{"compound": "LaSF (001)/Rb2TeCl6 (110)", "method": "r²SCAN+rVV10 with HSE06 band edges", "hole barrier from LaSF into Rb2TeCl6 [eV]": 0.393, "electron barrier from Rb2TeCl6 into LaSF [eV]": -0.329}
{"compound": "Si (111)/InBr (010)", "method": "r²SCAN+rVV10 with HSE06 band edges", "hole barrier from Si into InBr [eV]": -0.165, "electron barrier from InBr into Si [eV]": -0.355}